DFT-PBEsol gives the band of the rock of CH3 bonded to Si (mixed with the antisymmetric Si-C stretch of CH3 bonded to Si; the 2nd highest in wavenumber of 3 such; 2 modes per cell) at the reacting site before the step O-SiMe3* + WF6 → O-WF5* + SiMe3F (earlier: SiMe3(NMe2) binds at O-H and loses NMe2 as HNMe2) on hydroxylated α-cristobalite SiO₂(101) (single silanols, 4.9 OH/nm²) (cell area 1.6 nm²) (remark: not checked against measurements; rough, from few k-points) a sum of the two in-plane components of the infrared intensity per cell of 74 km/mol.

ωB97M-V//ωB97X-D3(BJ) gives gaseous BMe2(CH2SiMe3) (name: dimethyl(trimethylsilylmethyl)borane) a first vertical ionization energy of 9.88 eV and an ionization energy (adiabatic) of 8.96 eV.

LAK on r2SCAN geometries gives an O atom (bonded to 2 In and 1 Ga; 2.62 Å from the defect) at interstitial H (charge -1; as a hydroxyl; nearest metals In at 2.5 Å, In at 2.5 Å, Zn at 2.5 Å, In at 2.8 Å and In at 3.0 Å) in In-Ga-Zn oxide (amorphous, 4:1:1 metal atomic ratio) (remark: such values missed their lab check; a learned potential made the glass; metals trap two of the electrons, and in HSE06 such forms are almost never as stable as charge +1; includes a lasting rearrangement of the glass) an oxygen-17 quadrupolar coupling C_Q of 4.26 MHz.

r2SCAN ΔSCF on r2SCAN+rVV10 geometries predicts that an O atom (in C6H14O3V; bonded to V) of the adsorbed product of the step Si-H* + VO(OiPr)3 → Si-VO(OiPr)2* + iPrOH on H–Si(100)(2×1) with one Si–H bond per dimer atom (surface coverage 0.85 nm⁻²) (remark: its lab check passed, but had no case like this; the product may have lower forms; less sure, as electrons probably drifted into a level that the hole pulls down) has a BE(O 1s) relative to E_vac of the surface prior to adsorption (single-line experimental calibration) of 535.11 eV.

HSE06 (partly with r2SCAN force constants) + T-matrix and Boltzmann transport predicts that a Na substitutional on In in bixbyite diindium trioxide (In(C2) site, q = -2, without phonon-carrier scattering, n_def = 1e20 cm⁻³) (remark: the same calculation in r2SCAN missed its lab check on dopants that give free carriers; the defect's scattering is probably a little low; the change in the bonds probably reaches beyond the atoms calculated) has a κL reduction at 300 K of 8.1 % and a thermal resistivity increment ΔW (300 K) of 6.9 m K/kW.

rev-vdW-DF2 predicts that Al(N(CH3)2)3F adsorbed on Al-terminated D023-ZrAl3(110) has a q_Bader(ads) of -1.17 e, an adsorption-induced work function change at a coverage of one adsorbate per 2.45 nm² of -0.36 eV and a highest harmonic vibrational frequency of the adsorbate of 3063 1/cm.

r2SCAN on HSE06 geometries gives a Nb substitutional on Hf adjacent to a Si substitutional on Hf in baddeleyite-type hafnium(IV) oxide (charge -2, spin 1/2, about C1 symmetry, nucleus: O with 1 Si at 1.68 Å and 2 Hf at 2.11 to 2.19 Å, 4.43 Å from the atom with the most spin) (remark: may be spin-contaminated; in a test radical the isotropic part was over 25% off the all-electron value) an isotropic hyperfine parameter a for ¹⁷O of 63.8 MHz and an anisotropic ¹⁷O hyperfine coupling constant b (A∥ = a + 2b) of 8.50 MHz.

HSE06 ΔSCF on r2SCAN geometries predicts that interstitial Ir in 4H-SiC in P63mc (4H polytype, charge +3, atom: C with 4 Si at 1.92 to 2.02 Å and 1 Ir at 2.21 Å, 2.2 Å from the defect) (remark: such values missed their lab check) has a C 1s core-level shift relative to the same site in the perfect crystal of 2.27 eV and a C 1s core-level shift with respect to the site-averaged pristine bulk value of 2.30 eV.